DFT-PBEsol predicts that TiSiC2 [P6_3mc] ((0001) plane strained biaxially by -3%, remaining dimensions unchanged) has a calculated lowest direct bandgap of 0.782 eV. DFT-PBE gives Hf3SiO8 [Immm] (-0.8% uniaxial strain along [010]) a calculated lowest direct bandgap of 2.693 eV.